Calculations on Tl substituting for Al (site 2 of 4) in ScHf3Al8 (Cm) (1 in 24) with DFT (PBEsol) yield a substitution energy of 1.6 eV.